Calculated properties

Q: What does harmonic transition-state theory on RPBE//rev-vdW-DF2 give for the surface reaction CH3CNCH3_ads → CH3NCCH2_ads + H_ads on single-crystal Ru(10-11)?
A: The decadic logarithm of the forward rate coefficient in s⁻¹ at 200 °C is 8.4, the decadic logarithm of the forward rate coefficient in s⁻¹ at 300 °C is 9.2, the decadic logarithm of the forward rate coefficient in s⁻¹ at 400 °C is 9.7 and the log10 of the reverse reaction rate per site in s⁻¹ at unit coverages and 300 °C is 7.3.

Task: estimate the harmonic transition-state theory on rev-vdW-DF2 result for the reaction MoO(OH)I2* + H* → MoOI2* + H2O* on Mo(321) (remark: this method missed its lab check on barriers; a bond is so stretched that an adsorbate may be little more than its pieces; the path may rise further; the barrier may be far too high, as the path may not begin at the reactant's lowest pose; only an estimate, as no saddle converged).
Answer: log₁₀(k_1/s⁻¹), forward step, per site with θ = 1 for each adsorbed reactant, T = 200 °C -6.8, log₁₀(k_1/s⁻¹), forward step, per site with θ = 1 for each adsorbed reactant, T = 300 °C -3.3, log₁₀(k_1/s⁻¹), forward step, per site with θ = 1 for each adsorbed reactant, T = 400 °C -0.9 and log10 of the reverse reaction rate per site in s⁻¹ at unit coverages and 300 °C 6.0